Calculated properties

| Compound | Symmetry | Theory | Remark | Result |
|---|---|---|---|---|
| BiNiO3 (bismuth nickel oxide) | Pnma, orthorhombic | r²SCAN+U | - | energy relative to the most stable decomposition products -10 meV atom⁻¹ |
| Bi2ZnTiO6 (bismuth zinc titanate) | I4mm, tetragonal | r²SCAN+U | with spin-orbit coupling | energy relative to the most stable decomposition products 51 meV atom⁻¹ |
| CoNi2 | Cmcm, orthorhombic | r²SCAN | - | energy relative to the most stable decomposition products 13 meV atom⁻¹; DOS(EF) 0.84 per eV per atom |
| Mo5N4 | R-3m, rhombohedral | r²SCAN | - | energy relative to the most stable decomposition products 22 meV atom⁻¹; DOS(EF) 0.44 per eV per atom |
| ordered CdSb0.25P0.75 | Pc, monoclinic | r²SCAN+rVV10 | - | energy relative to the most stable decomposition products 34 meV atom⁻¹ |
| Rb3Ba4AgHf2Zr2Nb4O24 | Cmm2 | r²SCAN | - | energy relative to the most stable decomposition products 13 meV atom⁻¹; E_coh per atom 6.39 eV per atom |
| AlInNa2Sn4 | P21, monoclinic | r²SCAN+rVV10 | - | energy relative to the most stable decomposition products 4 meV atom⁻¹ |
| CsFeO2 | I-42d, tetragonal | r²SCAN+U | - | energy relative to the most stable decomposition products -107 meV atom⁻¹ |